| crystal | case | theory | remark | number density of defects degrading the 300 K lattice thermal conductivity by 10% [cm^-3] | number density of defects degrading the 300 K lattice thermal conductivity by 50% [cm^-3] |
|---|---|---|---|---|---|
| Ge | interstitial cobalt atom, +1 charge state with 2 unpaired e⁻, excluding scattering by free carriers | r²SCAN + T-matrix and Boltzmann transport | this method missed its lab check on dopants that give free carriers; leaves out scattering by the defect's spin or reorientation | 3.1e+19 | 5.7e+20 |
| 4H-SiC | interstitial platinum atom, polytype 4H, charge state 0, directional avg. | r²SCAN + T-matrix and Boltzmann transport | this method missed its lab check | 8.6e+17 | 1.6e+19 |